PBEsol predicts that NaMnH3 (Pm-3m) (remark: not the ground state; doubtful: the gap is so narrow that the bands may be inverted) has a conduction-band effective mass of 1.79 m₀.

rSCAN predicts that Co2MoP2Re (Pmn21) has an average DOS within approximately ±0.4 eV of the Fermi level of 0.698 states/eV per atom.

PBE predicts that NbTa3 (Cmmm) has an a-axis lattice constant of 3.320 Å, a unit-cell parameter b of 4.700 Å, a length of lattice vector c of 9.367 Å, a D_calc of 14.45 g/cm³ and a mean nearest-neighbor separation of 2.870 Å.

PBEsol predicts that In6P5As (C222) (-2.4% biaxial strain in the (001) plane) has a conduction-band effective mass of 0.04 m₀.

LDA predicts that GeO2Sn (P4mm) has a volume of 14.6 A^3/atom.

SevenNet-l3i5 (machine-learned potential) predicts that Mg2Pt (P6222) has an elastic modulus C44 of 13.70 GPa, a ν_VRH of 0.380, an isotropic aggregate VP of 3.841 km/s, a transverse sound velocity vt of the polycrystalline aggregate of 1.689 km/s and a Debye temperature from elastic constants of 212.3 K.

PBE gives ilmenite MgO3Ti (+1% biaxial strain in the (0001) plane) an a-axis lattice constant of 5.147 Å, a length of lattice vector c of 13.94 Å, a D_calc of 3.745 g/cm³, a mean nearest-neighbor separation of 1.922 Å, a smallest first-neighbour distance of titanium of 1.882 Å and a first-shell Ti bond distance (max.) of 1.882 Å. When unstrained MgO3Ti (geikielite, R-3) is measured, a = 5.056, c = 13.902 Å (powder, 298 K, average of database entries). When unstrained MgO3Ti (rhombohedral, R-3) is measured, the density is 3.84 g/cm³.

r²SCAN gives CuLaO4Sr (I4mm) (-3% biaxial strain in the (001) plane) a strain along the (001) plane normal of 3.691 %.

PBEsol predicts that Ca2F12TaY (C222) has a D_calc of 4.627 g/cm³, a mean nearest-neighbor separation of 2.082 Å, an a-axis lattice constant of 7.501 Å, a unit-cell parameter b of 10.65 Å, a length of lattice vector c of 5.194 Å and a mean bond length between the Ca site and its 10 nearest neighbours of 2.562 Å.

PBE+D3(BJ) predicts that Ga3InS4 (P3m1) has an elastic modulus C13 of 11.73 GPa, an elastic modulus C33 of 38.11 GPa, an elastic modulus C44 of 10.93 GPa and a ν_VRH of 0.246.

MACE-MPA-0 (machine-learned potential) gives Hf2N5Ti2Zr (R-3m) (-1.5% uniaxial strain along [0001]) a volume of 10.9 A^3/atom.

PBEsol gives MoTa3 (P4/mmm) (-2.25% biaxial strain in the (001) plane, other dimensions held) an average DOS within approximately ±0.2 eV of the Fermi level of 1.034 states/eV per atom.